Computed values

Compound, Symmetry, Case, Functional, Remark, E_f [eV]
α-cristobalite SiO2, -, "neutral O vacancy defect, supercell of 24 atoms, under oxygen-rich conditions", PBE+D3(BJ), doubtful: it includes the strain energy of another functional's geometry, 5.00
AuSn, Cmcm, "neutral Au vacancy defect, (11-20) biaxial strain ε = -1.5%, 32-atom cell, Sn-rich limit", GGA-PBEsol, -, 0.07